Computed values

compound	symmetry	case	theory	remark	result
monoclinic HfO₂(1̄11) hydroxylated to 2.3 terminal OH/nm² and 2.3 bridging OH/nm²	-	reaction O-H* + SiH2Me2 → O-SiHMe2* + H2 (first ligand exchange), simulation cell of area 1.31 nm²	RPBE//r2SCAN+rVV10	r2SCAN+rVV10 missed its lab check on barriers; a higher saddle may lie on the way; other bonds change too	intrinsic activation energy (adsorbed state to transition state) 1.17 eV; transition-state energy relative to the separated reactants 1.38 eV; ΔE‡_rev (adsorbed products → TS) 0.84 eV; overall energy barrier including desorption (largest rise from any state to a subsequent one) 1.38 eV
unpassivated θ-TaN(0001), Ta-terminated	-	ordered monolayer of the phosphonic acid C12H27O3P (R-PO(OH)2 → RPO3H* + ½ H2, R = dodecyl), grafting density 3.36 molecules/nm², 1 per simulation cell	optB88-vdW on rev-vdW-DF2 geometries	not checked against measurements; the uncoated surface has a lower, rebuilt form; a packing that reacted further is lower, so the layer may not last	per-molecule reaction energy ΔE_r (from the uncoated surface and gaseous reactant, ΔE_r < 0 favorable) -4.32 eV
(101)-oriented α-cristobalite SiO₂ with a single-silanol surface concentration of 4.9 × 10¹⁴ cm⁻²	-	C atom (in C6H17N3Zr; bonded to 2 H and N) of the adsorbed product of the step O-Zr(NMe2)3* + H → O-Zr(NMe2)2(NMeCH2)* + H2 (earlier: Zr(NMe2)4 binds at O-H and loses NMe2 as HNMe2), coverage 0.61 × 10¹⁴ cm⁻²	PBEsol ΔSCF on r2SCAN+rVV10 geometries	not checked against measurements; the product may have lower forms; about the mean of a spin-split line	C 1s chemical shift relative to C bonded to 3 H and N in gaseous tetrakis(dimethylamido)zirconium, averaged over 8 such atoms -1.27 eV
amorphous Ga-Zn oxide (Ga:Zn = 1:1)	-	Ga atom (bonded to 4 O; 3.11 Å from the defect) at interstitial H (charge -1; as H on metal; nearest metals Zn at 1.6 Å, Zn at 1.8 Å, Ga at 3.1 Å, Ga at 3.2 Å and Zn at 3.3 Å)	DFT (r2SCAN)	not checked against measurements; a learned potential made the glass; usually not the lowest form at this charge; without the cell's charged background, about 0.2 eV higher per unit of positive charge; with the core hole its sign may differ	initial-state ΔBE(Ga 1s) vs. the Ga mean in the defect-free film -0.22 eV; change in the atom's initial-state Ga 1s binding energy on introducing the defect 0.07 eV
4H-CSi	-	complex formed by vanadium substituting for Si and H at an interstitial site, quasi-cubic Si site, spin moment 1 μB in charge state -1 and 2 μB in charge state -2	DFT (r2SCAN)	this method missed its lab check	(2−/−) double acceptor level above the valence band 2.25 eV; (2−/−) double acceptor level below the conduction band 0.36 eV
β-phase ZrF₄(100) with a single added ZrF₄ unit	-	ligand transfer F* + AlCl(CH3)2 → Cl* + AlF(CH3)2, which hands Cl to the added Zr atom (originally bonded to 6 F; already with 1 Cl in place of as many F), cell area 1.54 nm²	RPBE//r2SCAN+rVV10	not checked against measurements	reactant adsorption energy before reaction (negative means binding) -0.60 eV; E_rxn, isolated reactants to isolated products 0.38 eV; energy of reaction from the isolated reactants to the adsorbed products, without desorption -0.48 eV; E_des(product) 0.86 eV; reaction energy with the surface in its lowest-energy configuration found, separated reactants to separated products 0.19 eV
clean Re(0001)	-	ordered monolayer of the thiol C10H5F17S (R-SH → RS* + ½ H2, R = 1H,1H,2H,2H-perfluorodecyl), grafting density 3.81 molecules/nm², 1 per simulation cell	r2SCAN+rVV10 on rev-vdW-DF2 geometries	this kind of calculation missed its lab check; such changes were mostly too negative	work function difference (coated minus uncoated) -0.48 eV
a-Si₃N₄ surface model with 4.3 NH₂ sites and 4.3 NH sites per nm²	-	etch step (*N)2(*NH)Si(NH2) + HF(g) + HF(g) → (*N)2SiF(NH2)···*NH2 + HF(g) (HF adding across the Si-N back bond (to *NH), with a second HF as the proton's relay), at the Si initially bonded to N at 1.71, 1.71, 1.81 and 1.85 Å, 1.16 nm² cell	r2SCAN+rVV10	not checked against measurements; a proton is already shared or passed in the adsorbed state; one patch of a glass that a learned potential made; one site of one small amorphous model; the surface is metastable, as it has a lower form	ΔE_ads of the co-adsorbed reactant pair (negative if favorable) -1.93 eV
a-InGaZnO (In:Ga:Zn = 3:1:1)	-	O atom (bonded to 1 In and 3 Zn; 3.29 Å from the defect) at an O vacancy holding one H (charge -1; as H on metal; the missing O was bonded to 2 In and 2 Zn; nearest metals Zn at 1.8 Å, Zn at 1.9 Å, In at 2.1 Å, In at 2.6 Å and Zn at 3.7 Å)	DFT (r2SCAN)	not checked against measurements; a learned potential made the glass; it may ionize in a larger cell; metals trap two of the electrons, and in HSE06 such forms are almost never as stable as charge +1; without the cell's charged background, about 0.2 eV higher per unit of positive charge; with the core hole its sign may differ	initial-state ΔBE(O 1s) vs. the O mean in the defect-free film 0.46 eV; change in the atom's initial-state O 1s binding energy on introducing the defect -0.09 eV
bixbyite In2O3	Ia-3	As on O's site, charge +2, spin 1/2, about C1 symmetry, nucleus: As with 1 O at 1.79 Å and 3 In at 2.43 to 2.76 Å, part of the defect and with the most spin	r2SCAN on HSE06 geometries	this charge is never the stable one	eQV_zz/h at the ⁷⁵As nucleus -295 MHz; Voronoi atomic spin population ρ 0.563 electrons
α-CaF₂	-	Y substituting for Ca, net magnetization 0 μB (q = +1), 1 μB (q = 0)	DFT (r2SCAN)	one charge is never the lowest (negative U); such energies were too low in their lab check	vertical optical ionization energy, electron to the conduction band, initial charge state 0 2.06 eV; photon energy of vertical emission on hole capture at charge 0, if radiative 5.97 eV
near-interface Ga vacancy, SiO₂ on (11̄00) GaN	-	depth 6.2 Å in GaN from interface 2, 4 N nearest neighbours	HISS	one site in one model; a broken-symmetry spin state; the same calculation in HSE06 missed its lab check	effective U for charge state 0 0.24 eV
α-Al₂O₃	-	Cu substituting for Al, net magnetization 2 μB (q = 0), 1 μB (q = -1)	HSE06 + one-dimensional multiphonon theory	other routes probably dominate; such values missed their lab check badly, and real capture can be far faster	direct non-radiative multiphonon capture cross-section for holes at 300 K, defect initially in charge state -1 1.8e-20 cm²; direct non-radiative multiphonon capture cross-section for holes at 150 K, defect initially in charge state -1 2e-20 cm²; direct non-radiative multiphonon capture cross-section for holes at 450 K, defect initially in charge state -1 2.9e-20 cm²; hole trapping coefficient at 300 K via direct multiphonon emission, trap charge state -1 prior to capture 1.4e-13 cm³/s; E_a of the hole-capture cross-section σ_p(T) around 300 K (initial charge state q = -1) 0.02 eV
cubic O₃Y₂	-	complex formed by Hf substituting for Y and interstitial O, most stable geometry for each charge state	hybrid DFT (HSE06)	not checked against measurements	relaxation volume in charge state -1 with the Fermi level at the valence band maximum 0.3 Å^3; relaxation volume (charge state -1, electron reservoir at the CBM) -4.3 Å^3; min. slope of formation energy vs. (001) biaxial tensile strain across orientational variants of the defect, q = -1, E_F = VBM -8 meV/%; biaxial strain coefficient of the defect formation energy ((001) plane, tensile positive), highest value over all orientations, charge state -1, Fermi energy at the valence-band edge 0 meV/%; rate of change of the formation energy with uniaxial-stress tensile strain along [110], q = -1, Fermi energy at the valence band edge, lowest value over orientations -25 meV/%; upper limit over orientations of the formation energy vs. tensile strain slope, uniaxial stress along [110], charge -1, Fermi energy at the valence band edge 25 meV/%
wurtzite GaN	-	complex formed by Mg substituting for Ga and P substituting for N, charge 0, spin 1/2, about C3v symmetry, nucleus: N with 4 Ga at 1.95 to 1.96 Å, 3.26 Å from the atom with the most spin, mean of 3 alike	r2SCAN on HSE06 geometries	in a test radical the isotropic part was over 25% off the all-electron value	a_iso(¹⁴N) 5.96 MHz; ¹⁴N anisotropic hyperfine constant b (A∥ = a + 2b) 2.69 MHz
unsupported (001) nanosheet comprising 6 cationic layers of antipolar Pbca-HfO₂	-	indices based on a 10.0 × 5.2 × 5.0 Å unit cell, no adsorbates, 2 Al_Hf + 1 V_O per 52 Å² cell, dopants at the slab center	r2SCAN on r2SCAN+rVV10 geometries	not checked against measurements; the doped film is only metastable	energy of solution with corundum consumed and monoclinic HfO₂ released 1.392 eV per Al; absolute change in vacuum-level offset upon doping 0.42 eV
rhombohedral perovskite AlLaO₃	-	N substituting for O, net magnetization 2 μB (q = +1), 1 μB (q = 0)	HISS	one charge is never the lowest (negative U); the spin is unsure	generalised configuration coordinate offset ΔQ between the +1 and 0 charge states 2.65 amu^½ Å; ΔR_max between charge states +1 and 0 0.13 Å
a-InGaZnO (In:Ga:Zn = 2:3:1)	-	Zn atom (bonded to 5 O and 1 H; to 5 O without the defect; 1.96 Å from the defect) at interstitial H (charge -1; as H on metal; nearest metals Zn at 1.7 Å, Zn at 2.0 Å, In at 2.4 Å, In at 2.8 Å and Ga at 3.6 Å)	LAK on r2SCAN geometries	such values missed their lab check; a learned potential made the glass; usually not the lowest form at this charge; includes a lasting rearrangement of the glass	zinc-67 quadrupolar coupling C_Q 18.2 MHz
sphalerite-type AlN with P on 4.17% of the anion positions	-	no external stress, supercell composition Al₄₈P₂N₄₆	DFT-PBEsol	not checked against measurements	a-axis lattice parameter 4.420 Å
6-layer WSe₂ with stacking sequence AbA-BcB-AbA-BcB-CaC-BcB	-	stacking written from the bottom layer up, anion sites capitalized	HSE06 on r2SCAN+rVV10 geometries	not checked against measurements	⟨φ⟩_2 − ⟨φ⟩_1 (layer averages of the electrostatic potential at the atoms, numbered from the lowest layer) -36.1 mV; ⟨φ⟩_3 − ⟨φ⟩_2 (layer averages of the electrostatic potential at the atoms, numbered from the lowest layer) 44.8 mV; ⟨φ⟩_4 − ⟨φ⟩_3 (layer averages of the electrostatic potential at the atoms, numbered from the lowest layer) -45.6 mV; ⟨φ⟩_5 − ⟨φ⟩_4 (layer averages of the electrostatic potential at the atoms, numbered from the lowest layer) -45.5 mV; ⟨φ⟩_6 − ⟨φ⟩_5 (layer averages of the electrostatic potential at the atoms, numbered from the lowest layer) 36.1 mV
gallium zinc oxide (amorphous, 1 Ga per 2 Zn)	-	O atom (bonded to 2 Ga and 1 Zn; 3.45 Å from the defect) at an O vacancy with one H 4.0 Å away (charge -1; as H on metal; the missing O was bonded to 1 Ga and 2 Zn; the metals nearest to the vacant site are Zn at 1.4 Å, Zn at 1.7 Å, Ga at 2.1 Å, Ga at 3.1 Å and Zn at 3.2 Å)	LAK on r2SCAN geometries	such values missed their lab check; a learned potential made the glass; metals trap two of the electrons, and in HSE06 such forms are almost never as stable as charge +1	¹⁷O quadrupole coupling C_Q (eQV_zz/h) 4.88 MHz
diamond cubic Si	Fd3̄m, No. 227	complex formed by a substitutional Se dopant and H at an interstitial site, charge 0, spin 1/2, about C3v symmetry, nucleus: Si with 3 Si at 2.34 to 2.35 Å and 1 Se at 2.45 Å, with the most spin, mean of 3 alike	DD-PBE0 on HSE06 geometries	the cell is far too small for this state; the isotropic part lacks core polarization	isotropic hyperfine constant a(²⁹Si) -19.2 MHz; anisotropic ²⁹Si hyperfine constant b (A∥ = a + 2b) -7.62 MHz
gaseous Ge(NH2)4	-	name: tetraaminogermane	G0W0@ωB97X-D3(BJ)//ωB97X-D3(BJ)	not checked against measurements	binding energy of occupied level 9 counted down from the HOMO, degenerate levels counted once 26.1 eV; binding energy of occupied level 10 counted down from the HOMO, degenerate levels counted once 27.1 eV
the aqueous oxidation of the Si-H bond of SiH2(OH)-H by H2O2	-	3 further explicit waters, etchant at 1 mol/L, multistep oxidation	PBE0-D3(BJ)/SMD//B3LYP-D4	this method missed its lab check	Gibbs free energy of association of the separated reactants into the reactant complex at 25 °C 18.3 kJ mol⁻¹; Gibbs energy of the addition intermediate at 25 °C measured from the isolated reactants 69.0 kJ mol⁻¹; ΔG‡ of TS2 for H transfer with O–H formation, Si–H cleavage and O–O cleavage at 25 °C, measured from the separated reactants 97.4 kJ mol⁻¹; ΔG(separated reactants → product complex) at 25 °C -426.0 kJ mol⁻¹
clean W(110)	-	band of the antisymmetric deformation of CH3 bonded to C (2 modes per cell) at the reacting site after the step EtSH → SEt* + H* (EtSH dissociates at a bond to H), simulation cell of 1.1 nm²	DFT-PBEsol	not checked against measurements; the product may have lower forms	IR intensity per cell from the dynamic dipole normal to the surface 4.4 km/mol
a-InGaZnO (In:Ga:Zn = 1:2:1)	-	Ga atom (bonded to 5 O; 3.14 Å from the defect) at interstitial H (charge -1; as H on metal; nearest metals Ga at 1.5 Å, Zn at 2.3 Å, Ga at 3.1 Å, Ga at 3.2 Å and Ga at 3.2 Å)	LAK on r2SCAN geometries	such values missed their lab check; a learned potential made the glass; usually not the lowest form at this charge	gallium-71 quadrupolar coupling C_Q 11.1 MHz
GaAs (F-43m) at a substitutional Sc doping level of 3.4×10²⁰ cm⁻³ (Ga-site dopant fraction x = 1.56%)	-	periodic neutral impurities, r2SCAN lattice of the undoped host, spin-orbit coupling neglected	LAK on r2SCAN geometries	the same calculation in HSE06 missed its lab check	calculated E_g(doped) − E_g(undoped), taken between host-like band edges 0.055 eV
the reaction OC(O)CHC(O)O* + O* → OC(O)CC(O)O* + OH* on Pt(111)	-	-	non-spin-polarized r2SCAN+rVV10//rev-vdW-DF2	the same calculation in rev-vdW-DF2 missed its lab check; these minima needn't be the lowest	forward energy barrier measured from the nearest reactant-side minimum along the reaction path 1.084 eV; reverse barrier from the local minimum just after the transition state 1.404 eV
dissociation of adsorbed RuCl₂(CO)₃ into adsorbed RuCl(CO)₃ and Cl on Al-precovered Ru(0001) (13.8 Al atoms per nm²)	-	A = 1.02 nm²	r2SCAN+rVV10//rev-vdW-DF2	the same calculation in rev-vdW-DF2 missed its lab check on clean surfaces' barriers	transition-state energy referenced to the vapour-phase reactant -3.78 eV; ΔE_TS relative to the clean surface (gas-phase reference for both) 1.57 eV
reaction Ir(C2H4)(Cp)* → Ir(C2H4)* + (Cp)* on Ir(111)	-	-	rev-vdW-DF2	this method missed its lab check; an adsorbate's ring lies on the surface, and has nearly left its metal	activation energy from the adsorbed reactant 0.35 eV
Si₀.₅Ge₀.₅(100) with Si–OH and Ge–H on every dimer, alternating sides along the dimer row	-	C atom (in C5H8O2; bonded to 3 H and C; one of 2 alike) of reacted acetylacetone (enol) (inserted into a surface Ge-Si bond), coverage 0.82 × 10¹⁴ cm⁻²	HSE06 ΔSCF on r2SCAN+rVV10 geometries	not checked against measurements; one random arrangement of the alloy; other products may be lower	core-level C 1s binding-energy shift relative to C bonded to 3 H and C in gaseous Hacac, a mean over 2 such atoms -2.22 eV
B/Ni(100) (single adatom)	-	-	RPBE	-	nearest-neighbor Ni distance at the lowest-energy site 1.92 Å; height above the topmost atom of the clean surface at the most stable adsorption site 0.48 Å; Bader charge at the most stable site -0.14 e; absolute value of the Hirshfeld-projected spin moment on the adatom, most stable site 0.06 Bohr magnetons